Q: What does harmonic transition-state theory on optB88-vdW//rev-vdW-DF2 give for the reaction CH3CH(CH3)OH* → CH3CH(CH2)OH* + H* on Ru(0001) precovered with 5.9 CH3 per nm² (1.02 nm² cell) (remark: the same calculation in rev-vdW-DF2 missed its lab check on clean surfaces' barriers; may be too fast, as any rise to the separated fragments isn't counted)?
A: The log10 of the forward rate coefficient in s⁻¹ at 200 °C is 3.6, the log10 of the forward rate coefficient in s⁻¹ at 300 °C is 5.0 and the log10 of the forward rate coefficient in s⁻¹ at 400 °C is 6.1.

Task: estimate the harmonic transition-state theory on r²SCAN+rVV10//rev-vdW-DF2 result for the decomposition of surface-bound CCO to surface-bound C2 and O on Mo(321) already carrying 18.9 O adatoms per nm² (surface cell area 1.11 nm²) (remark: the same calculation in rev-vdW-DF2 missed its lab check on clean surfaces' barriers; the surface itself rearranges; the layer rearranges into a lower form than its reference; an adsorbed state may be short-lived; the layer has a lower arrangement that the search missed; the barrier may be too high, as the path starts above the reactants' lowest state; counts from the reactant's rearranged layer; the top may be too high, as its layer is in a higher form than the reactant's; may include a further rebuilding of the surface).
Answer: log10 of the forward rate coefficient in s⁻¹ at 200 °C -23.9, log10 of the forward rate coefficient in s⁻¹ at 300 °C -17.7 and log10 of the forward rate coefficient in s⁻¹ at 400 °C -13.4

Q: What does harmonic transition-state theory on RPBE//rev-vdW-DF2 give for the reaction Ir(C2H4)2(acac)* → Ir(C2H4)2* + acac* on Ir(211) precovered with 7.7 O per nm² (1.82 nm² cell, acac: acetylacetonate) (remark: the barrier may be too high, as the path starts above the reactants' lowest state; only an estimate, as no saddle converged; may be too fast, as any rise to the separated fragments isn't counted; the reactant is unbound in this method, so this means little)?
A: The log10 of the forward rate coefficient in s⁻¹ at 200 °C is -16.2, the log10 of the forward rate coefficient in s⁻¹ at 300 °C is -11.1 and the log10 of the forward rate coefficient in s⁻¹ at 400 °C is -7.5.

Task: estimate the harmonic transition-state theory on r²SCAN+rVV10//rev-vdW-DF2 result for the conversion of surface-bound CH3OH to surface-bound CH2OH and one H adatom on Rh(111) with acac preadsorbed at an areal density of 1.3 nm⁻² (1.57 nm² cell, acac: acetylacetonate) (remark: the same calculation in rev-vdW-DF2 missed its lab check on clean surfaces' barriers; the slab's lower magnetic state isn't used).
Answer: log10 of the forward rate coefficient in s⁻¹ at 200 °C 7.4, log10 of the forward rate coefficient in s⁻¹ at 300 °C 8.2, log10 of the forward rate coefficient in s⁻¹ at 400 °C 8.9 and log10 k_b (s⁻¹ per site, unit coverages) at 300 °C 7.2